Computed values

At the r2SCAN+rVV10 level, Sc₃AsTe₃ [#221] (elements: metals) shows a minimum swap energy ΔE_swap over pairs of unlike atoms of 0.61 eV.
According to r2SCAN+rVV10, AlSiSe [#166] has a computed direct band gap of 2.06 eV.
At the PBE0 level, tetragonal Na₂ZnSnS₄ shows a volume of 25 Å^3/atom.
At the a fit to the RPA's screening (on r2SCAN's bands) level, Zn₃BeO₄ [#121] shows a screening wavenumber of 1.45 Å⁻¹.
According to r2SCANh, Y₂TiSnO₇ [#74] has a computed Eg of 4.3 eV.
At the r2SCAN meta-GGA level, MgAu₅ [#189] shows a volume of 17 Å^3/atom.
At the HSE06 hybrid DFT level, GdY₃Fe₄O₁₂ [#6] shows a volume of 11 Å^3/atom.
According to HSE06 hybrid DFT, InSnTe [#166] has a computed direct band gap of 0.36 eV and a computed Eg (with SOC) of 0.22 eV.
According to r2SCAN meta-GGA, CoTi₇(CO₃)₁₆ [#2] has a mass density of 2.71 g cm⁻³, a ΔE vs. competing phases of 67 meV atom⁻¹ and a cohesion energy of 5.97 eV per atom.
At the r2SCAN meta-GGA level, the (11-20) surface of Zr2Zn3Ga [R-3m] shows an electron work function of 4.2 eV.
According to r2SCAN meta-GGA, Ti₁₂Ni₄CdAl₈C₄ [#216] (no spin) has a volume of 13 Å^3/atom.
At the r2SCAN meta-GGA level, BaAl3Sn [I4mm] shows a mass density of 4.39 g cm⁻³, a ΔE vs. competing phases of 40 meV atom⁻¹, a cohesion energy of 3.52 eV per atom and a D(EF) of 0.30 per eV per atom.
At the r2SCAN meta-GGA level, the (0001) surface of CrSe2 [P-3m1] shows an electron work function of 6.1 eV.
According to r2SCAN meta-GGA, Zr₃AgN [#63] has a computed Eg of 0.0 eV.
At the r2SCANh level, Hf₈Si(CN₂)₁₅N₂ [#1] shows a computed Eg of 3.8 eV.
According to r2SCAN+U, NiNb2O6 [Pbcn] has a mass density of 5.61 g cm⁻³ and a ΔE vs. competing phases of -41 meV atom⁻¹.